Task: estimate the HISS result for the (001) surface of GeSi in P4₁22, tetragonal (6.9 Å film with H-terminated surfaces).
Answer: ionization energy 6.02 eV

Q: What does HSE06 give for the (112̄0) surface of KLuO₂ in R3̄m, rhombohedral (slab thickness = 8.4 Å)?
A: The ionization energy is 4.35 eV.

Q: What does HSE06 give for the (010) surface of FeSbSe in P2₁/c, monoclinic (slab thickness = 12.1 Å)?
A: The ionization energy is 4.83 eV.

Q: What does LDA give for the point defect V_Si[0] (site 2 of 3) in a sheet of silicon arsenide (supercell size: 36 atoms)?
A: The ionization energy is 5.15 eV.

Q: What does vdW-DF2 give for the (10-10) surface of Li3LaAs2 in P-3m1 (11.2 Å film)?
A: The ionization energy is 4.27 eV.

Task: estimate the r2SCAN+SOC result for the (100) surface of cerium disulfide in P4/nmm, tetragonal (slab thickness = 4.0 Å).
Answer: ionization energy 7.03 eV

Q: What does PBEsol give for the (0001) surface of Bi₂CaSn₂ in R3̄m, rhombohedral (slab thickness = 8.9 Å)?
A: The ionization energy is 3.88 eV.

Task: estimate the rVV10 result for an ultrathin sheet of Sb₂Sc₂Se₃Te₃ in Cm, monoclinic (1-layer-thick film) (remark: doubtful).
Answer: ionization energy 5.00 eV

Task: estimate the HISS result for the (001) surface of IrAsTe in P213 (15.4 Å film).
Answer: ionization energy 5.51 eV

Experiment gives NaCl (Fm-3m) an ionisation energy of 8.54 eV (photoelectric threshold).
Task: estimate the MS2 result for the (001) surface of rock-salt sodium chloride in Fm3̄m, cubic (slab thickness = 11.2 Å).
Answer: ionization energy 6.92 eV

Task: estimate the HSE06 result for the (112̄0) surface of AcCuF₆ in R3̄m, rhombohedral (slab thickness = 7.1 Å).
Answer: ionization energy 10.66 eV

Q: What does rVV10 give for an ultrathin sheet of Al₂Se₅ in C2/m, monoclinic (2 monolayers)?
A: The ionization energy is 5.45 eV.